First-principles data

When a N3≡Ga• dangling bond near the Si₃N₄/GaN(1-100) interface (0.7 Å into the GaN from interface 1, total charge 0, reaction: Ga• + H2 → Ga-H + H) is calculated with RPBE (remark: one path at one site in one model; the end was held apart, and is no minimum; not checked against measurements), the reaction energy is 1.28 eV.

When vacant O site near the junction of SiO₂ with the (001) surface of Si (0.0 Å into the Si from interface 1, total charge 0, reaction: Si-Si + H2 → Si-H + H-Si) is calculated with RPBE (remark: one path at one site in one model; the reactants have a lower arrangement; the products have a lower arrangement; not checked against measurements), the reaction energy is -0.12 eV.

When an O vacancy near the interface of amorphous SiO2 on amorphous InGaZnO4 (6.3 Å into the amorphous InGaZnO4 from interface 2, total charge +2, reaction: H in the O vacancy + H on a nearby anion → the vacancy + H2) is calculated with HSE06 hybrid DFT (remark: one path at one site in one model; the end is hardly a minimum; the reactants have a lower arrangement; not checked against measurements), the reaction energy is 0.71 eV.